DFT results

crystal & symmetry & system & method & remark & formation energy E_f [eV] \\
\hline
Pd4Au2Ag & P1 & neutral Au vacancy (next to 3 Ag, 1 Au and 8 Pd), 28-atom cell, from the pure elements & MACE-MPA-0 (machine-learned potential) & - & 1.4 \\
Hf7ZrN8 & P-1 & neutral V_Hf defect (site 1 of 4), vs. pure elements, 32 atoms/cell & r2SCAN+D3(BJ)-ATM & doubtful: it includes the strain energy of another functional's geometry & 1.6 \\